Computed values

crystal	symmetry	case	theory	remark	result
monoclinic HfO$_{2}$	-	Fe$_{\mathrm{Hf}}$, total spin moment of 6 μB in the +2 charge state and 5 μB in the +1 charge state	hybrid DFT (HSE06)	the same atoms are lower as another defect; the spin is unsure; such energies were too low in their lab check	E$_{em}$ for electron capture at q = +2 (vertical, if radiative) 4.24 eV
hexagonal GaN	-	Pd$_{\mathrm{Ga}}$, total spin moment of 2 μB in the +1 charge state and 3 μB in the 0 charge state	HISS	such values missed their lab check	E$_{em}$ for electron capture at q = +1 (vertical, if radiative) 2.83 eV; optical ionization energy (vertical) for electron detrapping from charge 0 3.90 eV; vertical transition energy for radiative hole capture, initial charge state 0 0.15 eV; vertical excitation energy from the VBM to the defect level, initial charge state +1 1.23 eV
beta-N$_{4}$Si$_{3}$	-	Sb$_{\mathrm{N}}$, on N bonded to 3 Si at 1.74 Å on average, magnetization 1 μB per cell at charge +3 and 0 μB per cell at charge +2, not the lowest-energy form at charge +2	HISS	it has rearranged away from the named sites; such values missed their lab check	E$_{em}$ for electron capture at q = +3 (vertical, if radiative) 4.83 eV; optical ionization energy (vertical) for electron detrapping from charge +2 6.61 eV; vertical excitation energy from the VBM to the defect level, initial charge state +3 1.79 eV
monoclinic ZrO2	P21/c	Re on Zr's site, net spin 1 μB at charge +2 and 2 μB at charge +1	DFT (r2SCAN)	the host also self-traps holes; such energies were too low in their lab check	vertical transition energy for radiative hole capture, initial charge state +1 0.61 eV; vertical excitation energy from the VBM to the defect level, initial charge state +2 2.36 eV
4H-CSi	P6$_{3}$mc	Ta$_{\mathrm{i}}$, total spin moment of 1 μB in the +2 charge state and 0 μB in the +1 charge state	HISS	such values missed their lab check	E$_{em}$ for electron capture at q = +2 (vertical, if radiative) 1.29 eV; optical ionization energy (vertical) for electron detrapping from charge +1 2.00 eV; vertical transition energy for radiative hole capture, initial charge state +1 1.68 eV; vertical excitation energy from the VBM to the defect level, initial charge state +2 2.39 eV
diamond cubic Si	-	Se$_{\mathrm{Si}}$, total spin moment of 0 μB in the +2 charge state and 1 μB in the +1 charge state	HISS	such values missed their lab check	E$_{em}$ for electron capture at q = +2 (vertical, if radiative) 0.59 eV; optical ionization energy (vertical) for electron detrapping from charge +1 0.65 eV; vertical transition energy for radiative hole capture, initial charge state +1 0.77 eV; vertical excitation energy from the VBM to the defect level, initial charge state +2 0.83 eV
rutile GeO$_{2}$	-	Ti$_{\mathrm{Ge}}$, total spin moment of 0 μB in the 0 charge state and 1 μB in the -1 charge state	HISS	such values missed their lab check	E$_{em}$ for electron capture at q = 0 (vertical, if radiative) 0.24 eV; optical ionization energy (vertical) for electron detrapping from charge -1 2.15 eV; vertical transition energy for radiative hole capture, initial charge state -1 2.88 eV; vertical excitation energy from the VBM to the defect level, initial charge state 0 4.80 eV
quartz (O$_{2}$Si)	P3$_{2}$21	Cd$_{\mathrm{Si}}$, total spin moment of 1 μB in the -1 charge state and 0 μB in the -2 charge state	DD-r2SCAN	such values missed their lab check	E$_{em}$ for electron capture at q = -1 (vertical, if radiative) 3.72 eV; optical ionization energy (vertical) for electron detrapping from charge -2 7.07 eV; vertical transition energy for radiative hole capture, initial charge state -2 3.51 eV; vertical excitation energy from the VBM to the defect level, initial charge state -1 6.86 eV
cubic diamond (C)	-	V$_{\mathrm{C}}$-Ge$_{\mathrm{C}}$ associate, total spin moment of 1 μB in the -1 charge state and 0 μB in the -2 charge state	DD-r2SCAN	such values missed their lab check	E$_{em}$ for electron capture at q = -1 (vertical, if radiative) 2.66 eV; optical ionization energy (vertical) for electron detrapping from charge -2 2.78 eV; vertical transition energy for radiative hole capture, initial charge state -2 2.81 eV; vertical excitation energy from the VBM to the defect level, initial charge state -1 2.92 eV
HfZrO4	Pc	Pt on Hf's site, net spin 1 μB at charge -1 and 0 μB at charge -2, in a metastable form at charge -1	HISS	the host also self-traps holes; such values missed their lab check	vertical transition energy for radiative hole capture, initial charge state -2 1.47 eV; vertical excitation energy from the VBM to the defect level, initial charge state -1 4.02 eV
Si2N2O	Cmc21	vacancy of Si, net spin 0 μB at charge 0 and 1 μB at charge -1, in a metastable form at charge -1	DD-r2SCAN	one charge is never the lowest (negative U); such values missed their lab check	E$_{em}$ for electron capture at q = 0 (vertical, if radiative) 2.91 eV; optical ionization energy (vertical) for electron detrapping from charge -1 5.42 eV; vertical transition energy for radiative hole capture, initial charge state -1 2.62 eV; vertical excitation energy from the VBM to the defect level, initial charge state 0 5.13 eV
zincblende GeSi	-	vanadium interstitial defect, chemically ordered alloy, total spin moment of 3 μ_B in the +2 charge state and 4 μ_B in the +1 charge state	DD-r2SCAN	such values missed their lab check	E$_{em}$ for electron capture at q = +2 (vertical, if radiative) 0.68 eV; optical ionization energy (vertical) for electron detrapping from charge +1 0.70 eV; vertical transition energy for radiative hole capture, initial charge state +1 0.39 eV; vertical excitation energy from the VBM to the defect level, initial charge state +2 0.42 eV
bixbyite In$_{2}$O$_{3}$	Ia$\bar{3}$	vanadium at the In position, In site with 6 O ligands, mean bond length 2.19 Å, net spin moment 1 μB when the charge is +1 and 2 μB when it is 0	hybrid DFT (HSE06)	the host also self-traps holes; such energies were too low in their lab check	vertical transition energy for radiative hole capture, initial charge state 0 1.25 eV
diamond-cubic Ge	-	Cr$_{\mathrm{Ge}}$, total spin moment of 3 μB in the -1 charge state and 4 μB in the -2 charge state	DD-r2SCAN	one charge would lose its carrier to a band; this level is far from its measurements; such values missed their lab check	vertical transition energy for radiative hole capture, initial charge state -2 0.69 eV
InGaZnO4	P2/m	vacancy of O next to a vacancy of Zn, with its cations ordered, on the O site with 2 Ga + 2 Zn neighbours at a mean 1.99 Å, net spin 0 μB at charge +2 and 1 μB at charge +1, in a metastable form at charge +2	hybrid DFT (HSE06)	may be a broken-symmetry spin state; one charge is never the lowest (negative U); such energies were too low in their lab check	E$_{em}$ for electron capture at q = +2 (vertical, if radiative) 1.56 eV; vertical excitation energy from the VBM to the defect level, initial charge state +2 1.46 eV
monoclinic Ga$_{2}$O$_{3}$	-	N$_{\mathrm{i}}$, total spin moment of 1 μB in the +4 charge state and 0 μB in the +3 charge state	DFT (r2SCAN)	the same atoms are lower as another defect; one charge would lose its carrier to a band; such energies were too low in their lab check	E$_{em}$ for electron capture at q = +4 (vertical, if radiative) 1.59 eV